PET-MAD-S 1.6 (machine-learned potential) predicts that tetragonal RuRh2In3 (I4/mmm, tetragonal) (I4/mmm order with 56% unlike pairs) has a volume of 16 Å³/atom.